HSE03 gives the (1 0 0) surface plane of lanthanum copper oxyselenide in P4/nmm, No. 129 (4.0 Å thin film) an ionization potential of 4.47 eV. DFT (PBEsol) predicts that a neutral N monovacancy in wurtzite aluminum nitride (supercell of 48 atoms) has a computed widest band gap in the vicinity of the Fermi level of 2.914 eV and a computed highest occupied to lowest unoccupied eigenvalue gap of 0.183 eV. Experiment gives undoped AlN (hexagonal, P63mc) a band gap of 6.28 eV (0 K). DFT (PBEsol) predicts that the (010) surface of brookite TiO2 in Pbca (13.9 Å film) has a CBM depth below vacuum of 5.37 eV. When TiO2 (rutile, P42/mnm) is measured, the electron affinity is 3.9 eV (approximate). PBE0@PBE predicts that a sheet of LiSbO$_{2}$ in P4mm, No. 99 (layer number N = 1) has a computed E$_{g}$ of 3.91 eV. DFT (PBEsol) gives a neutral Zr monovacancy in IrZr$_{2}$ in I4/mcm, No. 140 (supercell of 24 atoms) a density of states within about 0.4 eV of the Fermi energy of 1.124 states/eV per atom. DFT (PBE) gives SnHfO$_{4}$ in P2$_{1}$/c, No. 14 (remark: doubtful: it includes the strain energy of another functional's geometry) a heat of formation of -2.58 eV atom⁻¹. DFT-LDA gives Hf2CN in P4/mmm a density of states within about 0.2 eV of the Fermi energy of 0.221 states/eV per atom and a Fermi-surface average of v$_{F}$ of 8.870 10⁵ m/s. DFT (PBEsol) gives MoTi$_{3}$ZrHfN$_{6}$ in Cm, No. 8 a heat of formation of -1.68 eV atom⁻¹. DFT (PBEsol) gives Ca$_{2}$SrF$_{6}$ in I4/mmm, No. 139 a heat of formation of -3.93 eV atom⁻¹. DFT (PBE) gives a F atom occupying an O lattice site (site 2 of 2) in Co$_{4}$CaO$_{8}$ in R-3m, No. 166 (sublattice concentration 1/16) a net spin magnetic moment per cell of 2.994 Bohr magnetons and a max. atomic spin moment m$_{s}$ of 0.406 Bohr magnetons. RPBE gives a P atom occupying a Si lattice site (site 4 of 6) in ordered Si$_{0.5}$Ge$_{0.5}$ in P3m1, No. 156 (sublattice concentration 1/18) (remark: doubtful) a net spin magnetic moment per cell of 0.306 Bohr magnetons and a max. atomic spin moment m$_{s}$ of 0.018 Bohr magnetons. DFT (PBEsol) predicts that the (0 1 0) surface plane of TaHfSi in Pnma, No. 62 (5.4 Å thin film) has a WF of 3.85 eV.